Crystal	Case	Method	Remark	Result
amorphous InGaZnO4 of low density (5.24 g/cm³)	In atom (bonded to 5 O at 2.02 to 2.37 Å), defect-free, quenched sample 5	HSE06 on r²SCAN geometries	such values missed their lab check, which had only other elements; a learned potential made the glass	QCC C_Q for In-115 -291 MHz
a-InGaZnO (In:Ga:Zn = 5:1:6)	In atom (bonded to 6 O; 3.51 Å from the defect) at interstitial H (charge -1; as a hydroxyl; nearest metals Zn at 2.4 Å, Zn at 2.5 Å, In at 2.6 Å, In at 2.6 Å and In at 3.1 Å)	LAK on r²SCAN geometries	such values missed their lab check, which had only other elements; a learned potential made the glass; it may ionize in a larger cell; metals trap two of the electrons, and in HSE06 such forms are almost never as stable as charge +1; includes a lasting rearrangement of the glass	QCC C_Q for In-115 162 MHz
a-InGaZnO (In:Ga:Zn = 2:1:1)	In atom (bonded to 5 O at 2.10 to 2.21 Å), pristine structure from quench run 4	HSE06 on r²SCAN geometries	such values missed their lab check, which had only other elements; a learned potential made the glass	QCC C_Q for In-115 -207 MHz
amorphous In-Ga-Zn oxide (In:Ga:Zn = 4:2:3)	In atom (bonded to 6 O; to 5 O without the defect; 2.57 Å from the defect) at interstitial H (charge +1; as a hydroxyl; nearest metals Zn at 2.3 Å, In at 2.6 Å, In at 2.6 Å, Zn at 2.6 Å and In at 3.0 Å)	r2SCAN	such values missed their lab check, which had only other elements; a learned potential made the glass; the structure isn't a minimum in HSE06; includes a lasting rearrangement of the glass	QCC C_Q for In-115 316 MHz; EFG tensor asymmetry 0.68
a-In$_{2}$O$_{3}$	In atom (bonded to 5 O at 1.99 to 2.34 Å), pristine structure from quench run 3	HSE06 on r²SCAN geometries	such values missed their lab check, which had only other elements; a learned potential made the glass	QCC C_Q for In-115 -345 MHz
amorphous In-Ga mixed oxide with a molar In-to-Ga ratio of 3:1	In atom (bonded to 5 O; 3.66 Å from the defect) at an O vacancy holding one H (charge +1; as H on metal; the missing O was bonded to 1 In and 2 Ga; nearest metals Ga at 2.1 Å, In at 2.3 Å, Ga at 2.7 Å, Ga at 3.3 Å and In at 3.5 Å)	HSE06 on r²SCAN geometries	such values missed their lab check, which had only other elements; a learned potential made the glass	QCC C_Q for In-115 332 MHz
a-InGaZnO (In:Ga:Zn = 1:2:1)	In atom (bonded to 6 O at 2.10 to 2.22 Å), pristine structure from quench run 3	r2SCAN	such values missed their lab check, which had only other elements; a learned potential made the glass	QCC C_Q for In-115 -153 MHz; EFG tensor asymmetry 0.25
a-InGaZnO (In:Ga:Zn = 1:1:2)	In atom (bonded to 5 O; 2.65 Å from the defect) at interstitial H (charge +1; as a hydroxyl; nearest metals In at 2.5 Å, In at 2.6 Å, Zn at 2.7 Å, In at 2.8 Å and Zn at 2.8 Å)	r2SCAN	such values missed their lab check, which had only other elements; a learned potential made the glass	QCC C_Q for In-115 -334 MHz; EFG tensor asymmetry 0.76
amorphous In-Ga-Zn oxide (In:Ga:Zn = 4:1:1)	In atom (bonded to 5 O at 2.05 to 2.47 Å), defect-free, quenched sample 3	r²SCAN with semicore states	such values missed their lab check, which had only other elements; a learned potential made the glass	QCC C_Q for In-115 -274 MHz
a-InGaZnO (In:Ga:Zn = 10:1:1)	In atom (bonded to 6 O at 2.09 to 2.25 Å), pristine structure from quench run 2	r²SCAN with semicore states	such values missed their lab check, which had only other elements; a learned potential made the glass	QCC C_Q for In-115 142 MHz
amorphous In-Ga oxide (In:Ga = 1:1)	In atom (bonded to 5 O; 2.61 Å from the defect) at interstitial H (charge -1; as a hydroxyl; nearest metals Ga at 2.4 Å, In at 2.6 Å, Ga at 2.9 Å, Ga at 3.0 Å and Ga at 3.1 Å)	HSE06 on r²SCAN geometries	such values missed their lab check, which had only other elements; a learned potential made the glass; metals trap two of the electrons, and in HSE06 such forms are almost never as stable as charge +1; includes a lasting rearrangement of the glass	QCC C_Q for In-115 -220 MHz
a-InGaZnO (In:Ga:Zn = 1:4:1)	In atom (bonded to 5 O at 2.04 to 2.22 Å), pristine structure from quench run 2	r²SCAN with semicore states	such values missed their lab check, which had only other elements; a learned potential made the glass	QCC C_Q for In-115 -277 MHz